Simulation summary

| compound | symmetry | method | E<sub>surf</sub> [J m-2] |
|---|---|---|---|
| (11-2) Ba<sub>2</sub>SrCa<sub>2</sub>Ge<sub>2</sub>N<sub>6</sub> surface | C2/c | r²SCAN | 0.88 |